First-principles data

- O-deficient site (V_O) with added H close to the a-HfO2/a-Al2O3 interface, 0.1 Å into the amorphous Al2O3 from interface 1: r2SCAN meta-GGA (remark: one site in one model; not checked against measurements) binding energy relative to interstitial H 5.8 Å into amorphous HfO2, bound positive, Fermi level at the amorphous HfO2 conduction band edge 0.49 eV